Calculated properties

Within r²SCAN+rVV10, an NbOI2-type monolayer of NbOBr2 (at -1% biaxial strain, relaxed from a polar start) (remark: this method missed its lab check) is found to have a metal-site polar displacement along the M–O chains of 0.067 Å.
Within r²SCAN+rVV10, an NbOI2-type monolayer of NbOCl2 (at +4% strain along the halogen-bridged axis with the other axis held, relaxed from a polar start) (remark: this method missed its lab check) is found to have a metal-site polar displacement along the M–O chains of 0.114 Å.